Simulation summary

Crystal; Space group; System; Functional; Remark; Result
FeAlGe; P4/nmm, no. 129; (001) slab, 21.9 Å thick; mTASK; -; electronic DOS in a window of about ±0.2 eV centered on the Fermi energy 0.475 states/eV per atom
Au₆Ag₅In; Immm, no. 71; (001) slab, 18.2 Å thick; r2SCAN; -; electronic DOS in a window of about ±0.2 eV centered on the Fermi energy 0.277 states/eV per atom
SrYAuSe₃; -; (010)-cut slab, ~8 Å thick, indexed on the ordered crystal's axes, outermost Se replaced by S; rev-vdW-DF2; -; theoretical Eg (direct) 2.075 eV
Pb₄SnTe₅; Immm, no. 71; neutral Pb vacancy (site 1 of 2), pure-element reservoirs, 30-atom supercell; WC; doubtful: it includes the strain energy of another functional's geometry; E_form 2.1 eV
SrAu3Ag2; P6/mmm; -; rev-vdW-DF2; -; electronic DOS in a window of about ±0.4 eV centered on the Fermi energy 0.389 states/eV per atom
MgHg₂SSe₂; Cmc2₁, no. 36; (110) slab, 12.6 Å thick; HSE12; -; theoretical electronic band gap 2.2 eV
SrPtF₆; R-3m, no. 166; -; HSE06; -; "unit-cell edge length a 7.298 Å; c-axis length 7.085 Å; density ρ 6.046 g/cm³; average nearest-neighbour interatomic distance 2.034 Å; average distance from Sr to its 12 nearest neighbors 2.737 Å"
Ru₆CuRhAl₁₆; C2/m, no. 12; -; r2SCAN; -; enthalpy of formation -0.7 eV atom⁻¹